amorphous Si53B19Na18Zr10 oxide
functional: r2SCAN with HSE06's shift
remark: a learned potential made the glass
calculated E_g (Tauc): 6.26 eV
refractive index at 633 nm: 1.541

amorphous 53.8Ga2O3-46.2SiO2 (mol%)
functional: r2SCAN+rVV10
remark: a learned potential made the glass
material density: 4.101 g cm⁻³
modulus of elasticity in tension: 82.9 GPa
mean cationic coordination number ⟨CN⟩: 4.42
average bond length: 1.821 Å
ΔE_f: -2.28 eV/atom

a-Si30N22H48 (ρ = 2.353 g/cm³)
functional: r2SCAN+rVV10
remark: a learned potential made the glass
modulus of elasticity in tension: 110 GPa
average bond length: 1.753 Å
ΔE_f: -0.352 eV/atom
pressure (p): 11 GPa

a-Ge50Si11Sb9S30
functional: r2SCAN with HSE06's shift
remark: a learned potential made the glass; this method failed a lab check: Tauc gap, between like materials
calculated E_g (Tauc): 0.748 eV

amorphous 72.6SiO2-21B2O3-6.4P2O5 (mol%)
functional: r2SCAN+rVV10
remark: a learned potential made the glass
material density: 2.086 g cm⁻³
modulus of elasticity in tension: 44.8 GPa
mean cationic coordination number ⟨CN⟩: 3.68
average bond length: 1.543 Å
ΔE_f: -2.75 eV/atom

amorphous Si63Al27B10 oxynitride with 58% N
functional: r2SCAN
remark: a learned potential made the glass
ε(0): 7.37

amorphous Si21.5Al8.4B8.4O48N13.6
functional: r2SCAN with HSE06's shift
remark: a learned potential made the glass
calculated E_g (Tauc): 5.52 eV
refractive index at 633 nm: 1.593

a-Si37Se63
functional: r2SCAN with HSE06's shift
remark: a learned potential made the glass
refractive index at 1550 nm: 2.210

a-Sb36Se37S27
functional: r2SCAN+rVV10
remark: a learned potential made the glass
material density: 4.655 g cm⁻³
modulus of elasticity in tension: 20.2 GPa
average bond length: 2.560 Å
ΔE_f: -0.160 eV/atom

a-Ge40Sb15S45
functional: HSE06
remark: a learned potential made the glass
calculated bandgap without tail states: 1.84 eV

amorphous Ge37Se37Te26
functional: r2SCAN
remark: a learned potential made the glass
ε(0): 15.3

a-SiO1.854N0.098
functional: r2SCAN+rVV10
remark: a learned potential made the glass
material density: 2.289 g cm⁻³
modulus of elasticity in tension: 78.8 GPa
mean cationic coordination number ⟨CN⟩: 4.00
average bond length: 1.629 Å
ΔE_f: -2.84 eV/atom

amorphous 71.8Ga2O3-10In2O3-18.2WO3 (mol%)
functional: r2SCAN
remark: a learned potential made the glass
ε(0): 11.5

amorphous 91.3SiO2-8.7P2O5 (mol%)
functional: r2SCAN
remark: a learned potential made the glass
ε(0): 3.94

amorphous 77.3SiO2-12.9B2O3-9.8K2O (mol%)
functional: r2SCAN
remark: a learned potential made the glass
ε(0): 4.68

amorphous 60In2O3-26Ga2O3-14Al2O3 (mol%)
functional: r2SCAN
remark: a learned potential made the glass
ε(0): 14.7

amorphous 50PbO-50ZrO2 (mol%)
functional: r2SCAN+rVV10
remark: a learned potential made the glass
material density: 6.818 g cm⁻³
modulus of elasticity in tension: 58.5 GPa
mean cationic coordination number ⟨CN⟩: 5.32
average bond length: 2.234 Å
ΔE_f: -2.64 eV/atom

amorphous 35.1La2O3-54.1TiO2-10.8GeO2 (mol%)
functional: r2SCAN with HSE06's shift
remark: a learned potential made the glass
calculated E_g (Tauc): 4.65 eV
refractive index at 633 nm: 2.106

amorphous 64ZrO2-36ZnO (mol%)
functional: r2SCAN with HSE06's shift
remark: a learned potential made the glass
calculated E_g (Tauc): 4.87 eV
refractive index at 633 nm: 2.138

amorphous Sb36Ge24Se40
functional: r2SCAN+rVV10
remark: a learned potential made the glass
material density: 5.273 g cm⁻³
modulus of elasticity in tension: 27.7 GPa
average coordination number Z: 2.89
average bond length: 2.620 Å
ΔE_f: -0.0658 eV/atom

a-Si21Ge15Te56Se8
functional: r2SCAN with HSE06's shift
remark: a learned potential made the glass; this method failed a lab check: Tauc gap, between like materials
calculated E_g (Tauc): 0.984 eV

amorphous Si15Se62S23
functional: r2SCAN with HSE06's shift
remark: a learned potential made the glass
refractive index at 1550 nm: 2.271

amorphous Fe87B13 alloy
functional: r2SCAN
remark: a learned potential made the glass
material density: 7.465 g cm⁻³
average coordination number Z: 12.4
average bond length: 2.515 Å
ΔE_f: 0.0670 eV/atom

a-Si0.55B0.45O1.291N0.323
functional: r2SCAN+rVV10
remark: a learned potential made the glass
material density: 2.063 g cm⁻³
modulus of elasticity in tension: 56.2 GPa
mean cationic coordination number ⟨CN⟩: 3.50
average bond length: 1.551 Å
ΔE_f: -2.36 eV/atom